HISS predicts that Ni at a substitutional site in silicon-I (net spin 1 μB at charge +1 and 0 μB at charge 0) (remark: the spin is unsure; a lower electronic state was found; such values missed their lab check) has a relaxation energy (charge +1, from the geometry of charge 0) of 0.18 eV, a Huang Rhys factor (charge +1, from the geometry of charge 0) of 12, an effective phonon energy (charge +1, along the +1/0 configuration coordinate) of 14 meV, a relaxation energy (charge 0, from the geometry of charge +1) of 0.22 eV, a Huang Rhys factor (charge 0, from the geometry of charge +1) of 12 and an effective phonon energy (charge 0, along the +1/0 configuration coordinate) of 18 meV.